harmonic transition-state theory on optB88-vdW//rev-vdW-DF2 run on MoOCl₄* → MoOCl₃* + Cl* on Mo(110) (remark: the same calculation in rev-vdW-DF2 missed its lab check on barriers; the saddle has no imaginary mode on a rigid slab; it probably has a faster way to split; the saddle is mainly another motion than the bond's breaking) finished: log10(kf/s⁻¹) at 200 °C = 12.3, log10(kf/s⁻¹) at 300 °C = 12.3, log10(kf/s⁻¹) at 400 °C = 12.3, log10 of the reverse reaction rate per site in s⁻¹ at unit coverages and 300 °C = 3.3, log10 of the reactive sticking probability at 300 °C = 0.0
harmonic transition-state theory on RPBE//rev-vdW-DF2 run on reaction Ru(tmm)* + O* → Ru(CH2C(CH)CH2)* + OH* on Ru(10-15), tmm: trimethylenemethane finished: lg(kf/s⁻¹) at 200 °C, site-normalised, unit coverages = -7.4, lg(kf/s⁻¹) at 300 °C, site-normalised, unit coverages = -4.0, lg(kf/s⁻¹) at 400 °C, site-normalised, unit coverages = -1.5, log10 of the reverse reaction rate per site in s⁻¹ at unit coverages and 300 °C = 0.1
harmonic transition-state theory on RPBE//rev-vdW-DF2 run on CH₂CHCCH* → CHCHCCH* + H* on Rh(211) finished: log10(kf/s⁻¹) at 200 °C = 8.8, log10(kf/s⁻¹) at 300 °C = 9.6, log10(kf/s⁻¹) at 400 °C = 10.2, log10 of the reverse reaction rate per site in s⁻¹ at unit coverages and 300 °C = 8.7, log10 of the reactive sticking probability at 300 °C = 0.0
harmonic transition-state theory on RPBE//rev-vdW-DF2 run on NH₂N* → NH₂* + N* on Ir(211) finished: log10(kf/s⁻¹) at 200 °C = 5.2, log10(kf/s⁻¹) at 300 °C = 6.5, log10(kf/s⁻¹) at 400 °C = 7.3, log10 of the reverse reaction rate per site in s⁻¹ at unit coverages and 300 °C = -6.7